## amorphous Zn74Ge26 oxide
r2SCAN+rVV10 results
remark: a learned potential made the glass
dens.: 5.169 g/cm^3
tensile modulus: 84.890 GPa
⟨CN_cation⟩: 4.232
bond length averaged over all bonds: 1.932 Å
per-atom formation energy: -1.634 eV/atom

## amorphous Cu₆₈N₃₂
r2SCAN results
remark: a learned potential made the glass; this method failed its lab check
κe + κL at 100 K: 0.959 W/(m K)
κe + κL at 150 K: 1.32 W/(m K)
κe + κL at 200 K: 1.64 W/(m K)
κe + κL at 250 K: 1.95 W/(m K)
κe + κL at 400 K: 2.84 W/(m K)
κe + κL at 500 K: 3.42 W/(m K)